DFT results

HfTiAs [Cmm2], 2 + 2 superlattice by DFT (r2SCAN) => avg. distance from Hf to its 5 NNs 2.724 Å
HfZrTi2Ge2 [P21/m], 2 + 2 superlattice by DFT (r2SCAN) => avg. distance from Hf to its 5 NNs 2.783 Å, avg. distance from Zr to its 5 NNs 2.804 Å